harmonic transition-state theory on rev-vdW-DF2 predicts that AlH(CH$_{3}$)Cl_ads → AlH(CH$_{3}$)_ads + Cl_ads on aluminum-terminated NiAl(100) (remark: this method missed its lab check on barriers) has a decadic logarithm of the forward rate coefficient in s⁻¹ at 200 °C of 11.3, a decadic logarithm of the forward rate coefficient in s⁻¹ at 300 °C of 11.6, a decadic logarithm of the forward rate coefficient in s⁻¹ at 400 °C of 11.9, a log10 k$_{b}$ (s⁻¹ per site, unit coverages) at 300 °C of 8.8 and a common logarithm of the reaction probability per molecule striking the surface from the gas at 300 °C of 0.0.
PBE0-D3(BJ) on r²SCAN+rVV10 geometries predicts that the reaction Si-N + HBr → Si-Br + H-N of one molecule with one Si-N bond in amorphous SiOCN with 11 at.% H (Si$_{40}$O$_{40}$N$_{18}$C$_{10}$H$_{14}$ model) (single representative site, d(Si–N) = 1.73 Å, attacked Si coordination: 3 O + 1 N, leaving N coordination: 3 Si, ∠Si–N–Si = 115° and 122° to the breaking bond) (remark: the glass is a bond-switching model) has a calculated zone-centre energy gap of the cell prior to the molecule's arrival of 6.67 eV, a calculated supercell band gap at Γ with the unreacted molecule nearby of 6.66 eV and a calculated Γ-point band gap of the product supercell of 6.54 eV.
HSE06 on r²SCAN geometries predicts that heavily doped BP (F-43m) with 1.56% substitution of B by Sn ([Sn] = 6.7×10²⁰ cm⁻³) (periodic dopants in the neutral charge state, lattice vectors of the r2SCAN-relaxed undoped host, spin-orbit effects omitted) (remark: not checked against measurements) has a Fermi energy referenced to the CBM (RBA, dopant-free host, same electron density) of 0.200 eV and a Fermi-level DOS of the undoped crystal in the rigid-band approximation (RBA) at the same electron density n of 5.2e+21 per eV per cm³.
rev-vdW-DF2//r²SCAN+rVV10 gives the etch step *Al + *OH + HF(g) + H2O(g) → *Al-F + H2O(g) + H2O(g) (HF turning OH into H2O, with H2O as the proton's relay) on hydroxyl-terminated α-Al$_{2}$O$_{3}$(0001) with 15.3 bridging OH groups per nm² (1.37 nm² surface cell) (remark: not checked against measurements; a better way to the gas may need less; a lower path may exist; a surface atom is also pulled from its site) an overall barrier including desorption (largest rise from any state to a later one) of 2.90 eV.
r²SCAN gives Ga_Si near the Si$_{3}$N$_{4}$/Al$_{0.25}$Ga$_{0.75}$N heterointerface on the polar faces (a-Si$_{3}$N$_{4}$, 1.9 Å from interface 1 on metal-polar Al$_{0.25}$Ga$_{0.75}$N(0001), site with 4 N neighbours) (remark: one site in one model; shallow levels aren't counted; includes a wider rearrangement of the stack; the defect moves or rebonds away from this site) a stable charge state q at E$_{F}$ = E$_{V}$ (Al$_{0.25}$Ga$_{0.75}$N) of 1 e and a most stable defect charge when the Fermi energy is at the bottom of the Al$_{0.25}$Ga$_{0.75}$N conduction band of -1 e.
HSE06-D3//r²SCAN+rVV10 gives SiMe3(NMe2) adsorbed on α-quartz SiO2(0001) with 9.7 F per nm² (molecularly adsorbed at 0.70 per nm²) (remark: not checked against measurements) a binding energy to the surface (negative if bound) of -0.34 eV.
HSE gives Mg on Ga's site with added H near the interface of Al2O3 on GaN(0001) (0.6 Å into the GaN from interface 1, the Ga face, (0001), of GaN against Al2O3) (remark: one site in one model; not checked against measurements) a binding energy of H relative to an interstitial H 5.1 Å into the GaN, E$_{F}$ at the VBM of GaN (positive = bound) of 1.15 eV, a hydrogen binding energy (> 0 if bound) relative to the interstitial 5.1 Å within GaN, E$_{F}$ at mid-gap of GaN of 1.51 eV and a ΔE$_{b}$ (positive if bound) with respect to H_i 5.1 Å deep in the GaN, E$_{F}$ = E$_{CBM}$(GaN) of 0.82 eV.
LAK ΔSCF on r²SCAN geometries predicts that an O atom (neighbours Ga at 1.91 Å (which has 4 O), Ga at 1.98 Å (4 O), Zn at 2.03 Å (4 O), In at 2.29 Å (5 O); 3.05 Å from the defect) at an O vacancy (charge +2; the missing O was bonded to 2 In and 2 Zn; nearest metals Zn at 2.2 Å, Zn at 2.2 Å, Ga at 2.7 Å, In at 2.8 Å and In at 2.9 Å) in a-InGaZnO (In:Ga:Zn = 1:1:4) (remark: not checked against measurements; a learned potential made the glass; without the cell's charged background, about 0.2 eV higher per unit of positive charge) has an O 1s BE shift vs. mean O BE of the defect-free film of 0.82 eV.
r²SCAN+rVV10 gives the reaction OH(surface) + 1/2 Br2(g) → Br(surface) + 1/2 O2(g) + 1/2 H2(g) on bixbyite Y$_{2}$O$_{3}$(111) with 3.1 bridging OH nm⁻², after Br substitution of 1.0 OH nm⁻² (1.94 nm² surface cell) (remark: not checked against measurements) a mean energy of reaction for building up this coverage from zero of 0.74 eV.
PBEsol with a finer k-mesh on r²SCAN+rVV10 geometries predicts that a short-circuited ZrB$_{2}$(0001)/Hf$_{0.5}$Zr$_{0.5}$O$_{2}$(001)/ZrB$_{2}$(0001) capacitor with a polar Pca2_1 film and Zr-terminated electrodes (monodomain ordered-alloy ferroelectric 8 cation layers thick, AlB$_{2}$-type ZrB$_{2}$ constrained to its in-plane lattice, abrupt interfaces, polarization with respect to Fm-3m fluorite) (remark: the same calculation in r2SCAN+rVV10 missed its lab check; includes any change in the interface's bonding) has an electron barrier change ΔΦ$_{n}$ upon polarization switching (away from the electrode minus toward it) of 0.63 eV.
r²SCAN+rVV10 gives the reaction La-O + NH3 → La-NH2 + H-O of one molecule with one La-O bond in vitreous La$_{2}$Hf$_{2}$O$_{7}$ (for one 2.43 Å bond chosen for a low-energy transition state, attacked La bonded to 5 O, leaving O bonded to 1 Hf and 2 La at 118° and 129° to that bond) (remark: this method missed its lab check on reaction energies; a learned potential made the glass; other bonds change too; the search is unsure in glasses with a metal; the attacked bond doesn't fully break) a Gibbs free energy of reaction at 25 °C with each gas at 1 bar of 0.54 eV, a Gibbs free energy of reaction at 400 °C with each gas at 1 bar of 1.16 eV and a Gibbs free energy of reaction at 900 °C with each gas at 1 bar of 1.93 eV.
LAK on r²SCAN geometries predicts that an O atom (bonded to 1 In, 1 Ga and 1 Zn; 2.41 Å from the defect) at an O vacancy with one H 2.2 Å away (charge -1; as H on metal; the missing O was bonded to 4 In; the metals nearest to the vacant site are In at 1.8 Å, In at 2.0 Å, In at 2.4 Å, In at 2.6 Å and In at 3.7 Å) in a-InGaZnO (In:Ga:Zn = 3:1:1) (remark: such values missed their lab check; a learned potential made the glass; it may ionize in a larger cell; metals trap two of the electrons, and in HSE06 such forms are almost never as stable as charge +1; the sign means little, as η is near 1) has a C_Q (e²qQ/h) of ¹⁷O of -4.55 MHz.
r²SCAN+rVV10 gives Sc,V-codoped polar orthorhombic HfO$_{2}$ (Pca2₁) with 6.25% Sc and 6.25% V on the cation sites (zero stress, one Hf$_{28}$Sc$_{2}$V$_{2}$O$_{64}$ special quasirandom structure (SQS)) an effective number of nearest neighbors of Sc of 6.3, a mean bond distance of Sc to its bonded neighbours of 2.139 angstrom, an effective number of nearest neighbors of Hf of 6.6, a mean bond distance of Hf to its bonded neighbours of 2.121 angstrom, an effective number of nearest neighbors of V of 4.9 and a mean bond distance of V to its bonded neighbours of 1.857 angstrom.
RPBE//r²SCAN+rVV10 predicts that the ligand transfer F* + Si(CH3)3(NMe2) → NMe2* + SiF(CH3)3, which hands NMe2 to a top In atom (originally bonded to 3 O and 3 F) on fluorinated bixbyite In2O3(111), with 3.4 F per nm² (1.78 nm² cell) (remark: not checked against measurements; the reagent may bind far more strongly at the surface's O) has an adsorption energy before reaction (negative if bound) of 0.55 eV.
transition-state theory on RPBE//r²SCAN+rVV10 predicts that the reaction SiH3CH3(g) + H* → SiH2CH3* + H2(g) (exchange with a surface group; the two bonds swap partners) at a surface Si atom on H-terminated Si(111) (1.15 nm² surface cell) (remark: not checked against measurements) has a base-10 logarithm of the per-site rate (s⁻¹, per free site) of barrier crossing from the gas at 1 Torr and 400 °C of -17.7, a base-10 logarithm of the per-site rate (s⁻¹, per free site) of barrier crossing from the gas at 1 Torr and 600 °C of -13.0, a base-10 logarithm of the per-site rate (s⁻¹, per free site) of barrier crossing from the gas at 1 Torr and 800 °C of -9.9 and a base-10 logarithm of the per-site rate (s⁻¹, per free site) of barrier crossing from the gas at 1 Torr and 1000 °C of -7.8.
rev-vdW-DF2 gives the reaction HCl* → Cl* + H* on Ni-terminated δ-Ni2Si(100) (axes b < a < c) precovered with 2.9 PF3 per nm² (surface cell area 1.05 nm²) (remark: this method missed its lab check on clean surfaces' barriers; the clean surface's value is doubtful) a TS energy shift, covered minus clean surface, gas-referenced of 0.01 eV.
r²SCAN gives a C-for-O substitution in A-lanthanum oxide (overall spin moment 0 μB when the defect charge is +6, 1 μB when it is +5, metastable arrangement when it is +6) (remark: one charge is never the lowest (negative U); an unsure charge correction; other motions may carry the capture; such barriers missed their lab check, and real ones can be far lower) a Marcus electron-capture barrier, q = +6 of 0.03 eV.
r²SCAN gives Cl-segregated Ru(0001)/α-quartz SiO$_{2}$(0001) coincidence interface, O-terminated (1 solute per 0.82 nm², 13:4 surface unit cell match, twist angle 13.9°, SiO$_{2}$ strain -0.9% and -0.9%) (remark: not checked against measurements; an idealized interface, with no sites tried inside the SiO2; a lower, rearranged form isn't counted; may depend strongly on the coverage; the fracture surfaces are metastable; the bare oxygen-rich face may have a lower form) a free-surface segregation energy of a solute from a substitutional site in bulk Ru to the Ru fracture surface (negative if bound) of -6.38 eV.
r²SCAN-D4/SMD//B3LYP-D4 predicts that the aqueous oxidation of the Ge-H bond of GeH2(GeH3)-H (a cluster model of germanium) by peracetic acid with HF (3 more explicit waters, c(etchant) = 1 mol/L, etchant preassembled, oxidation in one step) (remark: this method missed its lab check; the change with temperature is unreliable; B3LYP-D4 and ωB97M-V disagree, so the saddle may be misplaced; ωB97M-V's barriers for Ge and SiGe are far above those from measured etch rates) has a lg(k/s⁻¹) per bond from Eyring theory at 80 °C and c(preassociated etchant) = 1 mol/L of 1.3.
r²SCAN+rVV10//rev-vdW-DF2 gives BH$_{3}$* decomposition to BH$_{2}$* and H* on the (111) face of iridium carrying 1.9 acetylacetonate groups per square nanometer (1.61 nm² cell, acac: acetylacetonate) (remark: the same calculation in rev-vdW-DF2 missed its lab check on clean surfaces' barriers; any barrier to entering the layer is left out; the saddle is mainly another motion than the bond's breaking; further bonds break past the saddle) an E$_{a}$,app (from the gas-phase reactant) of -2.99 eV.
PBEsol on rescaled r²SCAN geometries gives a free-standing 0.47 nm diameter [100] nanowire of OsSi (Pm-3m) (4 atoms per repeat, as Os2Si2) (remark: not checked against measurements; run without spin, though it may be magnetic) an energy per atom relative to the bulk crystal at 0 K of 2.095 eV per atom and an energy relative to bulk, normalised to the nominal surface area (T = 0 K) of 3.10 J m-2.
r²SCAN+rVV10//rev-vdW-DF2 gives the reaction Co(tmeda)Cl2* → Co(CH3N(CH2)CH2CH2N(CH3)CH3)Cl2* + H* on Si-terminated CoSi2(111) precovered with 2.7 N(CH3)2 per nm² (1.49 nm² cell, tmeda: tetramethylethylenediamine) (remark: the same calculation in rev-vdW-DF2 missed its lab check on clean surfaces' barriers; a bond is so stretched that an adsorbate may be little more than its pieces; includes a transfer of charge that depends on the cell, and is probably overstated; further bonds break past the saddle) a transition-state energy relative to the adsorbed reactant of 1.97 eV.
r²SCAN+rVV10 predicts that a (111) superlattice of perovskite SrZrO3 and BaZrO3 (1 and 1 cation planes in turn, stress-free, space group Pmn21, pseudocubic axes a ≤ b ≤ c) (remark: this method missed its lab check; the cell is polar, so this may be a frozen ferroelectric's response) has a soft-mode frequency ω$_{s}$ in the a direction of 114 cm⁻¹, a frequency of the soft mode polarized along b of 77 cm⁻¹, a frequency of the soft mode polarized along c of 77 cm⁻¹, a soft-mode fraction of the ionic dielectric constant along a of 0.19, a fractional soft-mode contribution to ε$_{ion}$ along b of 0.10 and a relative weight of the soft mode in the phonon part of the permittivity (E ∥ c) of 0.10.
r²SCAN+rVV10 with HSE06 band edges predicts that an Ir-for-Hf substitution in 1T-hafnium disulfide (P$\bar{3}$m1) (remark: a further charge may be stable) has a q$_{max}$ (stable charge states) of 0.00 e and a lowest stable charge state q of -1 e.
r²SCAN gives Be:Hf$_{0.5}$Zr$_{0.5}$O$_{2}$ in the antipolar Pbca phase, 3.12 cation% Be, with compensating V_O on 1.56% of O sites (in-plane lattice fixed to the polar phase's (111) plane at 0% biaxial strain, most stable orientation of this phase, one Zr$_{16}$Hf$_{15}$BeO$_{63}$ special quasirandom structure) (remark: not checked against measurements) a relative energy (polar Pca2_1 film = 0) of -1.0 meV per formula unit.
HSE06 on r²SCAN geometries predicts that a Ga atom (bonded to 5 O; 2.13 Å from the defect) at an O vacancy (charge +2; the missing O was bonded to 3 Ga; nearest metals Ga at 1.6 Å, Ga at 2.1 Å, Ga at 2.7 Å, Ga at 2.7 Å and In at 3.2 Å) in a-InGaZnO$_{4}$ cooled at a rate of 3 × 10¹² K/s (remark: such values missed their lab check; a learned potential made the glass; includes a lasting rearrangement of the glass) has a ⁷¹Ga QCC (C_Q) of -24.4 MHz.
HSE06 ΔSCF on r²SCAN geometries gives an In atom (with a share of the trapped electrons; neighbours O at 2.07, 2.18, 2.34 and 2.47 Å; nearest metal Ga at 2.64 Å; 1.81 Å from the defect) at an O vacancy (charge 0; the missing O was bonded to 1 In, 1 Ga and 1 Zn; nearest metals Ga at 1.5 Å, In at 1.8 Å, Zn at 2.5 Å, Ga at 3.3 Å and Ga at 3.5 Å) in amorphous In-Ga-Zn oxide (In:Ga:Zn = 1:4:1) (remark: not checked against measurements; a learned potential made the glass) an In 3d BE shift vs. mean In BE of the defect-free film of -0.57 eV.
r²SCAN ΔSCF on HSE06 geometries gives an O atom (bonded to 1 O at 1.44 Å, 1 Ga at 1.92 Å and 1 In at 2.34 Å; 3.2 Å from the defect's centre; 2.3 Å into the amorphous InGaZnO4 from the interface) at a Ga vacancy with added H (charge 0; 1.3 Å into the amorphous InGaZnO4 from the interface) in a stack of atomistic model 2 of the all-amorphous SiO$_{2}$-on-InGaZnO$_{4}$ stack (remark: atoms' shifts narrowly missed their lab check; one small model of the interface; includes a wider rearrangement of the stack; atoms move off their sites) a core-level shift (CLS) of O 1s from its mean binding energy inside the pristine (defect-free) amorphous InGaZnO$_{4}$ of 1.54 eV.
DD-PBE0 on r²SCAN+rVV10 geometries predicts that Sr/Zr co-doped BaTiO$_{3}$ perovskite (1 Sr replacing Ba and 1 Zr replacing Ti per 8 f.u.) (single SQS, zero stress, space group R3m) (remark: not checked against measurements) has a calculated E$_{g}$ of 4.0 eV.
r²SCAN-D4//ωB97X-D3(BJ) predicts that the gas-phase formation of Ta(CH$_{3}$O)$_{2}$(OH)$_{3}$ and CH$_{3}$OH from Ta(CH$_{3}$O)$_{3}$(OH)$_{2}$ and H$_{2}$O by protonolysis (remark: the same calculation in ωB97M-V missed its lab check on activation energies; the saddle lies below the separated products) has an enthalpy of activation at 298 K (singlet pathway, from separated reactants) of -23.1 kJ mol⁻¹.
HSE gives a Mn-for-Sn substitution in rutile tin dioxide (total spin moment of 3 μB in the 0 charge state and 4 μB in the -1 charge state) a mass-weighted lattice relaxation ΔQ between the 0 and -1 charge states of 1.77 amu^½ Å and a maximum atomic displacement between charge states 0 and -1 of 0.19 angstrom.
r²SCAN predicts that a Zn atom (bonded to 5 O; to 4 O without the defect; 3.57 Å from the defect) at an O vacancy (charge 0; the missing O was bonded to 3 In and 1 Zn; nearest metals In at 1.8 Å, Zn at 2.1 Å, In at 2.3 Å, In at 2.3 Å and Ga at 3.3 Å) in amorphous In-Ga-Zn oxide (In:Ga:Zn = 2:1:1) (remark: such values missed their lab check; a learned potential made the glass) has a ⁶⁷Zn quadrupole coupling C_Q (eQV_zz/h) of -28.9 MHz and a quadrupolar asymmetry parameter η$_{Q}$ of 0.48.